Computed values

Ag₃Ca₂Sn [No. 166]
functional: SevenNet-l3i5 (machine-learned potential)
ΔEf: -0.36 eV per atom

AgY₂ [No. 140]
functional: r2SCAN+SOC
ΔEf: -0.17 eV per atom

Cu2InAuSn2 [P-4m2]
functional: r2SCAN+rVV10
ΔEf: -0.02 eV per atom

Pt₂Si₂TiZr [No. 115]
functional: DFT-PBEsol
ΔEf: -1.01 eV per atom

CuLa₂OsSi₆ [No. 38]
functional: hybrid DFT (HSE06)
ΔEf: -0.59 eV per atom

Ti₄W [No. 87]
functional: DFT (r2SCAN)
ΔEf: 0.04 eV per atom

GaSbSnTe₄ [No. 160]
functional: r2SCAN+rVV10
ΔEf: -0.19 eV per atom

Cd₂GeSc [No. 123]
functional: PET-OMat-S (machine-learned potential)
ΔEf: -0.33 eV per atom

CF₂La₂ [No. 164]
functional: hybrid DFT (HSE06)
ΔEf: -2.46 eV per atom

Br₄ClIZr₂ [No. 6]
functional: rVV10
ΔEf: -1.65 eV per atom

As₄Au₂Ba₃Zn₂ [No. 164]
functional: BEEF-vdW
ΔEf: -0.80 eV per atom

Ca₂Rh [No. 225]
functional: hybrid DFT (HSE06)
ΔEf: -0.27 eV per atom

AlHfZr₂ [No. 139]
functional: r2SCAN+SOC
ΔEf: -0.27 eV per atom

AlBr₅H₂ [No. 1]
functional: PET-OMat-S+D3(BJ) (machine-learned potential)
ΔEf: -0.90 eV per atom

Au2CdGeSe2S2 [P1]
functional: hybrid DFT (HSE06)
ΔEf: -0.34 eV per atom

Ca₃O₈V₂Zn [No. 166]
functional: DFT (r2SCAN)
ΔEf: -2.67 eV per atom